- Ba2Ga3InZn4 [No. 115]: r2SCAN meta-GGA principal component of the electric field gradient at the barium site 3.87 ×10²¹ V/m², asymmetry parameter of the electric field gradient at Ba 0.17, modulus of the barium nuclear quadrupole coupling e²Qq/h 22.1 MHz, Ba NQR frequency ν_NQR (highest line) 11.1 MHz, principal component of the electric field gradient at the indium site -10.3 ×10²¹ V/m², asymmetry parameter of the electric field gradient at In 0.00
- F6HgSr2 [No. 71]: r2SCAN shifted to the HSE06 gap direct absorption onset at α = 1 μm⁻¹ 5.94 eV, calculated optical absorption onset relative to Eg 0.90 eV, direct absorption onset at α = 10 μm⁻¹ 6.16 eV, direct-transition absorption coefficient α(589 nm) 0.00 per μm, limiting efficiency of a 0.5-micrometre-thick solar cell based on the direct absorption spectrum 0.0 %
- Mg3NiGa3 [C2/m]: r2SCAN meta-GGA C46 0.9 GPa
- N4Pr2W [No. 70]: r2SCAN meta-GGA electron effective mass me* along the a direction 0.24 m_0, electron mass parallel to the b-axis 0.44 m_0, electron mass parallel to the c-axis 0.53 m_0
- Br6KTl2U [No. 146]: r2SCAN+U formation energy from the elements -1.51 eV atom⁻¹
- CdTe [No. 176]: r2SCAN+rVV10 in-plane (ab) electron effective mass 0.17 m_0, electron mass parallel to the c-axis 0.12 m_0 [experiment: CdTe (F-43m): electron mass 0.098 m_e (polaron mass, cyclotron resonance); CdTe (zincblende, F-43m): electron mass 0.11 m_e (300 K)]
- C36H36Fe2O2S2Sn [P1]: r2SCAN+rVV10 average volume per atom 9.5 Å3/atom
- KTl2F8 [C2/m]: r2SCAN shifted to the HSE06 gap direct absorption onset at α = 1 μm⁻¹ 3.40 eV, calculated optical absorption onset relative to Eg 0.19 eV, direct absorption onset at α = 10 μm⁻¹ 3.80 eV, direct-transition absorption coefficient α(589 nm) 0.00 per μm, limiting efficiency of a 0.5-micrometre-thick solar cell based on the direct absorption spectrum 1.7 %
- MnNiRb2Se4 [No. 70]: r2SCAN+rVV10 modulus of the nickel nuclear quadrupole coupling e²Qq/h 7.08 MHz, Ni NQR frequency ν_NQR (highest line) 3.60 MHz, principal component of the electric field gradient at the manganese site -1.07 ×10²¹ V/m², asymmetry parameter of the electric field gradient at Mn 0.02, modulus of the manganese nuclear quadrupole coupling e²Qq/h 8.57 MHz, Mn NQR frequency ν_NQR (highest line) 2.57 MHz
- AgAl2GaLi4 [No. 115]: r2SCAN meta-GGA shortest Li–Ga distance 2.69 Å, Li–Li nearest-neighbor distance 2.69 Å, shortest Ag–Al distance 2.70 Å, shortest Li–Al distance 2.70 Å
- CdGeAsP [Cc]: r2SCAN meta-GGA electron density-of-states effective mass 0.062 m_0, effective DOS Nc (T = 300 K) 3.9e+17 cm⁻³, gap to the next-higher conduction band 0.79 eV, effective hole mass 0.25 m_0, hole density-of-states effective mass 0.29 m_0, valence band effective density of states Nv at 300 K 4e+18 cm⁻³
- stannite CdCu2GeS4: r2SCAN meta-GGA ⟨q_Bader⟩(Cu) 0.54 e, ⟨q_Bader⟩(Cd) 0.94 e, ⟨q_Bader⟩(Ge) 1.36 e, ⟨q_Bader⟩(S) -0.84 e